DFT results

Hf2ZrSeTe5 (P3m1) / vdW-DF3-opt2 / D(E) averaged from about 0.2 eV below to about 0.2 eV above E_F: 0.256 states/eV per atom
Na4GaBr5 (C2/m) / HSE06 hybrid DFT / E_form: -1.51 eV atom⁻¹
C2N2S2Se (Pnma), under biaxial strain of +2.4% in the (001) plane / r2SCAN+D3(BJ) / electron effective mass: 0.80 m₀
In2Al4PSb5 (Cm), -3.6% biaxial strain in the (001) plane / MACE-MPA-0 (machine-learned potential) / strain energy: 26.73 meV/atom / average in-plane stress (tensile positive): -4.080 GPa